First-principles data

[DFT (PBEsol)] TaW2 (I4/mmm, tetragonal): elastic Debye temperature = 344.7 K
[DFT (PBEsol)] Au2CuAl (I-4m2) (remark: without LO-TO splitting): top optical phonon = 227 cm-1
[PET-OMAD-S (machine-learned potential)] ordered Mg0.5Zn0.5O (R-3m, rhombohedral): elastic constant C44 = 71.86 GPa, Poisson's ratio (Hill average) = 0.286, longitudinal speed of sound in a polycrystal = 7.411 km/s, transverse speed of sound in a polycrystal = 4.056 km/s, elastic Debye temperature = 635.0 K
[SevenNet-l3i5 (machine-learned potential)] TiAlRu2 (P4/mmm, tetragonal): energy of formation = -0.77 eV/atom
[PBE+D2] ScAl2N3 (P3m1, trigonal), uniaxial strain ε = +3% along [0001]: mean electron mass = 1.39 m_e
[DFT (PBEsol)] D022 NbAl3, under 10 GPa pressure: calculated band gap = 0.00 eV; vs expt.: NbAl3 (tI8 (Al3Ti type), I4/mmm) at ambient pressure: band gap 0 eV (a metal, no gap)
[DFT (PBE)] GaBP2 (P-4m2, tetragonal) (remark: doubtful: the cell and its end members may not have kept one structure): energy of mixing from BP and GaP in the F-43m structure = 243.0 meV/atom
[DFT (PBEsol)] Y2C (R-3m), -3% uniaxial strain along [0001]: resistivity times mean free path, ρλ (in the basal plane) = 14.61 10⁻¹⁶ Ω m², energy relative to the unstrained cell = 6.555 meV/atom, uniaxial stress, positive in tension = -3.176 GPa
[DFT (PBE)] zinc-blende GaP (F-43m): mean electron mass = 0.31 m_e; vs expt.: electron mass 0.35 m_e (298 K)
[PET-OMAD-S (machine-learned potential)] NbWSi4 (P4/mmm, tetragonal): bulk modulus = 185 GPa
[DFT (PBEsol)] K2CaF4 (I4/mmm): mean electron mass = 0.57 m_e
[DFT (r2SCAN)] Au: phonon-limited resistivity at 300 K = 2.9 μΩ cm; vs expt.: resistivity 2.2 μΩ cm (fcc, 300 K)